Within optB86b-vdW, ZrNbMoN₃ (space group P3̄m1, No. 164) is found to have a volume per atom of 11 A^3/atom.